Computed values

r2SCAN+rVV10 gives a single Cu adatom at a B-type step on Cu(111) (remark: this method missed its lab check on metal adatoms) an adsorption energy at the step foot, relative to the free atom (negative = bound) of -3.869 eV.